Simulation summary

crystal	method	remark	adatom adsorption energy E$_{ads}$ (gas-phase atom as zero, negative if bound) [eV]
a single Ni adatom on Cu(100) under 3% of biaxial compression	RPBE	the same calculation in r2SCAN+rVV10 missed its lab check on metal adatoms	-2.954
a single Cu adatom on Rh(111) with a quarter monolayer of O	r2SCAN+rVV10	this method missed its lab check on metal adatoms; the program warned about an electronic state; the slab's magnetism may be an artefact; the added element's arrangement is assumed	-3.188
lone sulfur adatom on monolayer WS$_{2}$	rev-vdW-DF2	not checked against measurements	-1.957
P adatom on Ag(111)	r2SCAN+rVV10	not checked against measurements	-2.908